Calculated properties

Q: What does r2SCANh give for SrZnOS (space group P6₃mc)?
A: The enthalpy of formation is -2.08 eV atom⁻¹.

Task: estimate the r2SCAN result for PuFeH₈ (space group Fm-3m).
Answer: enthalpy of formation -0.10 eV atom⁻¹

Task: estimate the r2SCAN+U result for Pb₂MnSiO₆ (space group P2₁/m).
Answer: enthalpy of formation -2.01 eV atom⁻¹

Q: What does r2SCAN+U give for NaMgFeF6 (space group Pmma)?
A: The enthalpy of formation is -3.12 eV atom⁻¹.

Task: estimate the r2SCAN+U+rVV10 result for Na₂Ti₃Cl₈ (space group R-3m).
Answer: enthalpy of formation -1.94 eV atom⁻¹

Task: estimate the r2SCAN+rVV10 result for KOs₂O₅(OH) (space group Cc).
Answer: enthalpy of formation -1.28 eV atom⁻¹

As measured, CoO (Fm-3m) has a formation enthalpy of -57.5 kcal/mol (298 K, crystalline).
Task: estimate the r2SCAN+U result for CoO (space group P6₃/mmc).
Answer: enthalpy of formation -1.20 eV atom⁻¹

Q: What does r2SCAN give for KCuF₄ (space group P-62m)?
A: The enthalpy of formation is -2.19 eV atom⁻¹.